DFT results

compound	space group	case	theory	remark	result
monoclinic ZnCaTeO5 (110) surface	C2/c, No. 15	thickness t = 10.1 Å	HISS+SOC	-	electron affinity 2.99 eV
orthorhombic Al3Ti3Zr2	F222, No. 22	-	MACE-MPA-0 (machine-learned potential)	-	volume 18.1 Å³ per atom
tetragonal WSrO4 (101) surface	-	thickness t = 4.9 Å	HSE	-	electron affinity 1.57 eV
α-Sr2VO4	I4/mmm	Gd substituting for V, 1 in 5	GGA-PBEsol	-	lattice constant a 3.881 Å; lattice constant c 12.58 Å; mean distance from the doped site to its 6 nearest neighbours 2.170 Å; change in volume per atom 5.692 %
tetragonal Al2BaTe4 (100) surface	P4/nbm, No. 125	thickness t = 12.7 Å	BEEF-vdW	doubtful: it includes the strain energy of another functional's geometry	surface energy 0.24 J/m²
tetragonal Y2MgTe4	I41/amd, No. 141	-	r²SCAN	-	calculated widest gap near the Fermi level 1.050 eV; calculated gap between filled and empty levels 1.050 eV
Y3MnAl3Ge2	P-62m	(10-10) surface, 6.0 Å film	GGA-PBEsol	not the ground state	net magnetic moment 0.30 μB per atom
AgAlSiTe4	I-4	neutral Li interstitial, 35-atom cell	HSE	-	calculated gap between filled and empty levels 0.000 eV
orthorhombic Al8CuRu3 (010) surface	Immm, No. 71	thickness t = 8.3 Å	HSE	doubtful: it includes the strain energy of another functional's geometry	surface energy 1.69 J/m²
scheelite VLuO4	-	Ca_Lu defect, site fraction 1/4	r²SCAN	-	substitution energy 4.03 eV
Ti2Co3Ir3	R-3m	-	GGA-PBEsol	-	bulk modulus 280 GPa
triclinic Pd13B2	P-1, No. 2	Pt_Pd defect (site 6 of 7), site fraction 1/26	r²SCAN	-	lattice constant a 4.900 Å; lattice constant b 6.312 Å; lattice constant c 7.583 Å; mean distance from the doped site to its nearest neighbour 2.018 Å; change in volume per atom 0.091 %
rhombohedral Ga2B5P6Sb	R3m, No. 160	neutral V_B defect (site 5 of 5), 42-atom cell, chemical potentials of the pure elements	LDA	doubtful: it includes the strain energy of another functional's geometry	formation energy 1.10 eV
Ga6Al2NP7	Pm	neutral Ga vacancy (site 6 of 6), 32-atom cell, from the pure elements	GGA-PBEsol	-	formation energy 4.38 eV
half-Heusler PtHoSb	-	-	GGA-PBEsol	-	lattice constant a 6.534 Å
orthorhombic YLaO3	-	Ba_Y defect, 25% Ba substitution	r²SCAN	-	net spin moment of the cell 1 μB; largest spin moment on one atom 0.503 μB